First-principles data

DFT (LDA) run on NiAs-type BaO (space group P63/mmc), -0.8% biaxial strain in the (11-20) plane finished: onset of strong absorption (10 per μm) = 3.618 eV, reflectance at 589 nm = 16.19 %, refractive index at 589 nm = 2.346, extinction coefficient at 589 nm = 0.000, refractive index at 193 nm = 2.263, extinction coefficient at 193 nm = 1.416 [experiment: unstrained BaO (rock-salt, Fm-3m): refractive index = 1.98 (at 589 nm)]
M11 run on MgIn2Se4 (space group I422), at 4 GPa finished: onset of strong absorption (10 per μm) = 6.263 eV, reflectance at 589 nm = 14.75 %, refractive index at 589 nm = 2.247, extinction coefficient at 589 nm = 0.000, refractive index at 193 nm = 2.851, extinction coefficient at 193 nm = 0.170
DD-RSH-CAM run on Ag2InGaGeO6 (space group #5) finished: onset of strong absorption (10 per μm) = 5.817 eV, reflectance at 589 nm = 9.340 %, refractive index at 589 nm = 1.880, extinction coefficient at 589 nm = 0.000, refractive index at 193 nm = 2.492, extinction coefficient at 193 nm = 0.356
DFT (r2SCAN) run on post-perovskite MgGeO3 (space group Cmcm), +2% biaxial strain in the (100) plane, other dimensions held finished: onset of strong absorption (10 per μm) = 4.956 eV, reflectance at 589 nm = 10.23 %, refractive index at 589 nm = 1.941, extinction coefficient at 589 nm = 0.000, refractive index at 193 nm = 2.183, extinction coefficient at 193 nm = 0.364 [experiment: unstrained MgGeO3 (phase not stated): refractive index = 1.759 (at 589 nm, greatest principal value)]
SOGGA11 run on Ca5Bi2O2 (space group P4/mmm) finished: onset of strong absorption (10 per μm) = 1.835 eV, reflectance at 589 nm = 31.05 %, refractive index at 589 nm = 3.344, extinction coefficient at 589 nm = 0.727, refractive index at 193 nm = 0.962, extinction coefficient at 193 nm = 1.589
Hartree-Fock run on ordered In0.25Ga0.75As0.25Sb0.75 (space group #38) (remark: doubtful) finished: onset of strong absorption (10 per μm) = 6.375 eV, reflectance at 589 nm = 17.82 %, refractive index at 589 nm = 2.461, extinction coefficient at 589 nm = 0.000, refractive index at 193 nm = 3.506, extinction coefficient at 193 nm = 0.187
GW (G0W0 from r2SCAN) run on In2PbZrO6 (space group #146) finished: onset of strong absorption (10 per μm) = 4.317 eV, reflectance at 589 nm = 13.71 %, refractive index at 589 nm = 2.176, extinction coefficient at 589 nm = 0.000, refractive index at 193 nm = 2.563, extinction coefficient at 193 nm = 1.119
HLE17 run on YInCl6 (space group #15) finished: onset of strong absorption (10 per μm) = 4.621 eV, reflectance at 589 nm = 8.000 %, refractive index at 589 nm = 1.789, extinction coefficient at 589 nm = 0.000, refractive index at 193 nm = 1.783, extinction coefficient at 193 nm = 0.877